Q: What does r²SCAN give for ordered ScMg₁.₅Zn₁.₅ [No. 6]?
A: The unscreened plasma energy of free electrons is 4.19 eV, the least unscreened plasma energy over polarisations is 3.11 eV, the lowest plasmon is 12.77 eV, the plasmonic quality −ε1/ε2 at 633 nm is 0.34, the sunlight absorbed by an opaque piece is 37 % and the daylight through a 10 nm film is 28 %.